First-principles data

Task: estimate the r2SCAN+U result for PrVO₃ in P2₁/c, No. 14.
Answer: mean Bader charge (Pr) 2.20 e, mean Bader charge (V) 1.93 e and mean Bader charge (O) -1.38 e